Task: estimate the DFT-LDA result for Au3Zn [Pm-3m].
Answer: density of states within about 0.2 eV of the Fermi level 0.300 states/eV per atom, mean Fermi velocity 10.22 10⁵ m/s, shear modulus (Hill average) 28.16 GPa, Young's modulus (Hill average) 80.25 GPa, elastic constant C11 193.7 GPa and elastic constant C12 170.7 GPa

Task: estimate the GGA-PBE result for PtPdNi2Ge4 [Pm].
Answer: formation energy -0.36 eV per atom

Task: estimate the r2SCAN+rVV10 result for BiMnO3 [Pm-3m].
Answer: spin polarisation near the Fermi level 39.92 %, largest spin moment on one atom 3.608 μB and energy relative to the R3m structure 111.0 meV/atom
In experiments on BiMnO3 (monoclinic perovskite, C2), the ordered moment is 3.2 μB (for Mn, 20 K, neutron powder diffraction).

Q: What does DFT-LDA give for VPtTe4 [P2/m]?
A: The net magnetic moment is 0.25 μB per atom.

Task: estimate the GGA-PBEsol result for Fe3CoPdNi [Cm] (+1.2% [001] uniaxial strain).
Answer: volume 11.7 Å³ per atom

Task: estimate the DFT-LDA result for NbTi3O8 [Pmm2] (+4.5% biaxial strain in the (100) plane).
Answer: calculated band gap 0.00 eV

Task: estimate the GGA-PBEsol result for Pb8S3Se5 [Pm] (+0.8% biaxial strain in the (001) plane).
Answer: hole mass (harmonic mean over directions) 0.117 m_e

Task: estimate the GGA-PBEsol result for W2CrAlN2 [P4mm] (biaxially strained by -1.5% in the (001) plane).
Answer: strain normal to the (001) plane 3.270 %

Q: What does GGA-PBEsol give for CdSn2O3 [C2/m] (+2.4% uniaxial strain along [010], other dimensions held)?
A: The mean electron effective mass is 0.45 electron masses.

Q: What does GGA-PBEsol give for a sheet of ordered AlSe0.5S0.5?
A: The mean distance to the nearest neighbour is 2.383 Å, the height between the outermost atoms is 4.841 Å, the lattice constant a is 3.632 Å and the mean distance from the Al site to its 4 nearest neighbours is 2.433 Å.

Task: estimate the MACE-MPA-0+D3(BJ) (machine-learned potential) result for lanthanum yttriate [P3m1].
Answer: volume 14.9 Å³ per atom

Q: What does r2SCAN+D3(BJ) give for oxygen [P3221]?
A: The volume is 11.6 Å³ per atom.